Calculated properties

We ran a search for surface states (r²SCAN) on Pb6SiO8 in F-43m (remark: the crystal distorts in a learned potential) and found that its theoretical surface electronic gap from a semilocal exchange-correlation functional is 2.53 eV. We ran DFT-HSE06 on orthorhombic Cu2SiS3 in Cmc21 and found that its ΔH_f is -0.58 eV/atom. We ran DD-RSH-CAM with spin-orbit coupling on triclinic As16S17 in P1 and found that its theoretical bandgap difference (lowest direct − fundamental, DD-RSH-CAM) is 0.00 eV. We ran r²SCAN+rVV10 on Nb5Se4 in I4/m and found that its elongation of the Wulff shape is 1.62, its Wulff shape flatness is 1, its Wulff area ratio A_{hkl}/A_total for the dominant form is 41 %, its average surface energy of the equilibrium crystal shape is 1.024 J/m^2, its ΔE_f (5 nm particle) is -0.659 eV/atom and its degree of sphericity of the equilibrium crystal habit is 0.90. When SrNiTeO6 in P312 is calculated with r²SCAN+rVV10, the ΔH_f is -1.71 eV/atom. When Ge4SiSe6 in Cc is calculated with DFT-HSE06, the theoretical direct gap E_g^dir is 1.81 eV. When monoclinic MoK2F5 in C2/c is calculated with r²SCAN+U, the compression modulus is 34 GPa. We ran DFT-r2SCAN on the (10-13) surface of Nb2Fe3Al in P63/mmc and found that its surface energy γ is 2.64 J/m^2. When the cubic Cu4HfMg (100) surface in F-43m is calculated with DFT-r2SCAN, the WF is 4.04 eV. When the (100) surface of SrNiSn3 in I4mm is calculated with DFT-r2SCAN, the r²SCAN adsorption energy of O is -0.81 eV, the r²SCAN adsorption energy of C is 3.39 eV and the r2SCAN-calculated ΔΔE_ads(C − O) is 4.20 eV. We ran DFT-r2SCAN on the monoclinic CdAuAg3 (112) surface in P21/m and found that its surface energy γ is 0.93 J/m^2. We ran DFT-r2SCAN on the (0001) surface of Y2Ti2Co15 in R-3m and found that its surface energy γ is 2.17 J/m^2.